First-principles data

When orthorhombic Ca1 O5 Ti2 in Pmmn is calculated with HSE06, the calculated band gap is 4.83 eV.
When V5WSi2 in P-4m2 (spin-orbit: if heavy) is calculated with Eliashberg theory (on r2SCAN's linear response, with PBEsol's spin-orbit correction), the superconducting Tc within the isotropic approximation to Eliashberg theory is 12.8 K, the anisotropic Eliashberg Tc (r2SCAN, with any spin-orbit correction) is 15.0 K, the total EPC strength is 0.86, the logarithmic average phonon frequency ω_log in r2SCAN, including any spin-orbit correction is 25.4 meV, the Sommerfeld coefficient γ (r2SCAN, SOC-corrected where applicable) is 41.98 mJ/(mol K²) and the clean-limit λL (r2SCAN, SOC-corrected where applicable) is 93 nm.
We ran r2SCAN+rVV10 on L21 Ru2TiGe and found that its incompressibility is 257 GPa.
We ran Boltzmann equation in r2SCAN on monoclinic B2 Be2 O5 in C2 (temperature: 300) and found that its avg. lattice thermal conductivity (LTC) at 300 K with the r2SCAN meta-GGA is 59.9 W/m·K, its smallest principal value of the lattice thermal conductivity tensor at 300 K from the Boltzmann transport equation with r²SCAN is 46.44 W/m·K, its κph anisotropy ratio (max/min, 300 K, r2SCAN-BTE) is 1.64, its average relative linewidth ⟨Γ/ω⟩ at 300 K from the r2SCAN phonon Boltzmann equation is 0.50 % and its wave-like tunneling fraction of the lattice thermal conductivity at 300 K from the Boltzmann transport equation with r2SCAN is 0.00 %.
We ran PBEsol on monoclinic Hf1 S1 Te1 in C2/m and found that its calculated band gap is 0.00 eV.
When rhombohedral Al5 Se8 in R-3m is calculated with r2SCAN+rVV10, the V/N is 20.9 Å^3/atom.
We ran r2SCAN+rVV10 on orthorhombic La3 Sb1 Te2 in Immm and found that its V/N is 34.2 Å^3/atom.
When monoclinic Al4 Ba1 O8 Pb1 in P2_1 is calculated with r²SCAN, the ε_elec from r2SCAN is 3.21.
When cubic B6 Co21 Ta2 in Fm-3m is calculated with r²SCAN, the V/N is 9.8 Å^3/atom.
When Cu2Ta3NbO11 in Cc (temperature: 300) is calculated with r2SCAN+U, the c-axis lattice thermal conductivity at 300 K from the Boltzmann transport equation with r2SCAN+U is 1.98 W/m·K.
When cubic Hg2 O1 Sc2(110) surface in Fd-3m is calculated with r2SCAN+rVV10, the surface formation energy is 1.13 J/m2.
Experiment gives B2 Ca1 O4 (calciborite, Pccn) a density of 2.88 g/cm³ (directly measured, natural mineral). When hexagonal B2 Ca1 O4 in P6/mcc is calculated with r²SCAN, the density is 1.12 g/cm^3, the energy above the lowest-energy combination of other phases is 195 meV atom⁻¹ and the cohesion energy is 6.43 eV per atom.
We ran r²SCAN on tetragonal K3 Mg1 P1 in P4/nmm (remark: the magnetic order is undecided) and found that its largest site-resolved magnetic moment is 0.03 μB, its saturation magnetisation μ_0M_s is 0.01 T, its spin polarization ratio at the Fermi energy (absolute value) is 4 % and its magnetic energy difference ΔE = E_other − EFM (lowest-energy other order) is 4 meV per magnetic atom.
When tetragonal C1 Zr2 in P4_2/mnm is calculated with PBEsol, the density is 6.45 g/cm^3, the energy above the lowest-energy combination of other phases is 72 meV atom⁻¹ and the total density of states (TDOS) at EF is 0.69 per eV per atom.
When tetragonal BaTiO3 in P4mm is calculated with r2SCAN+rVV10 with independent particles and HSE06's gap, where absorption reaches 1 per μm (remark: by direct transitions alone, 0.39 eV above the indirect gap), the photon energy at which the absorption coefficient reaches 1 μm⁻¹ is 3.71 eV.
When monoclinic Mg6 S5 Se1 in C2/m is calculated with Boltzmann equation in the hybrid HSE06, the κL anisotropy (max/min) at 300 K from the HSE06 phonon BTE is 1.16, the HSE06 lattice thermal conductivity along the least conductive direction at 300 K is 5.50 W/m·K, the mean relative phonon linewidth at 300 K (BTE, HSE06) is 1.96 % and the direction-averaged lattice thermal conductivity κ_lat at 300 K from the HSE06 phonon BTE is 5.83 W/m·K.